Calculated properties

With hybrid DFT (HSE06), we obtain for a C atom (bonded to 1 C at 1.65 Å and 3 Si at 1.92 to 1.94 Å; bonded to the added C; 7.0 Å into the 4H-SiC from the other interface) at C on Si's site (charge 0; 6.8 Å into the 4H-SiC from the interface) in a stack of nitrided SiO2 on 4H-SiC(11-20) (remark: one small model of the interface) a carbon partial atomic charge (IAO scheme, ground state) of -0.76 e.